DFT results

crystal  system  theory  remark  shortest Mo-Mo bond distance [Å]  max. Mo-Mo bond distance [Å]  Mo–Hf bond length to the adsorbate [Å]  Mo–I bond length to the adsorbate [Å]
adsorbate-free Mo(110)  surface Mo atom (bonded to 10 Mo, and to Hf and I of the adsorbate; level with the adsorbate-free surface's top heavy atom; one of 4 alike) beside intact adsorbed HfI4, at a coverage of 0.89/nm²  r2SCAN+rVV10  partly dissociated, with a bond stretched by over 18%  2.67  3.20  2.73  2.88